3C-SiC (F-43m) with Pb on 3.12% of the Si sites (1.5×10²¹ cm⁻³), periodic array of neutral dopants, at the undoped r2SCAN lattice, no spin-orbit coupling / DFT-r2SCAN (remark: the same calculation in HSE06 missed its lab check) / computed doping-induced band gap change between the host-like band edges: 0.012 eV
anatase TiO₂ (I41/amd) containing 9.1×10²⁰ cm⁻³ substitutional H on O sites (1.56% site fraction), without spin-orbit coupling, periodic arrangement of neutral dopant atoms, undoped bulk r2SCAN cell dimensions / DFT-r2SCAN (remark: the same calculation in HSE06 missed its lab check) / computed doping-induced band gap change between the host-like band edges: 0.087 eV
heavily doped InGaZnO₄ (R3m) in which 1.4×10²¹ scandium atoms per cm³ replace 11.1% of the zinc atoms, crystal with separate Ga and Zn layers, neutral dopants in a periodic supercell, undoped r2SCAN lattice parameters, without SOC / LAK on r²SCAN geometries (remark: the same calculation in HSE06 missed its lab check) / computed doping-induced band gap change between the host-like band edges: 0.191 eV
MgZnO₂ (Pmc21) with 3.12% of the O sites occupied by Cl (1.3×10²¹ cm⁻³), ordered alloy, periodic array of neutral dopants, site beside 2 Mg and 2 Zn, at the undoped r2SCAN lattice, site symmetry m, no spin-orbit coupling / HSE06 on r²SCAN geometries (remark: this method missed its lab check; another form is close in energy, and other methods may prefer it) / computed doping-induced band gap change between the host-like band edges: -0.075 eV
α-Ga₂O₃:Cl (R-3c) with 1.04% of O replaced by Cl (6.5 × 10^20 cm^-3), without spin-orbit coupling, periodic arrangement of neutral dopant atoms, undoped bulk r2SCAN cell dimensions / TASK on r²SCAN geometries (remark: the same calculation in HSE06 missed its lab check) / computed doping-induced band gap change between the host-like band edges: 0.002 eV
β-Ga₂O₃ (space group C2/m) doped with 1.6×10²¹ cm⁻³ Re (4.17% substitution on the Ga sublattice), neutral dopant in a periodic supercell, site coordinated by 6 O, undoped r2SCAN lattice parameters, Cs site symmetry, without SOC / DFT-r2SCAN (remark: the same calculation in HSE06 missed its lab check; dopant states pin the Fermi level, so the carrier count is an estimate) / computed doping-induced band gap change between the host-like band edges: 0.132 eV
anatase TiO₂ (I41/amd) containing 4.6×10²⁰ cm⁻³ substitutional Sn on Ti sites (1.56% site fraction), without spin-orbit coupling, periodic arrangement of neutral dopant atoms, undoped bulk r2SCAN cell dimensions / LAK on r²SCAN geometries (remark: the same calculation in HSE06 missed its lab check) / computed doping-induced band gap change between the host-like band edges: 0.029 eV
α-Ga₂O₃ (R-3c) with Ta/(Ta+Ga) = 6.25% (2.6×10²¹ cm⁻³), without spin-orbit coupling, periodic arrangement of neutral dopant atoms, undoped bulk r2SCAN cell dimensions / TASK on r²SCAN geometries (remark: the same calculation in HSE06 missed its lab check; dopant states pin the Fermi level, so the carrier count is an estimate) / computed doping-induced band gap change between the host-like band edges: 0.245 eV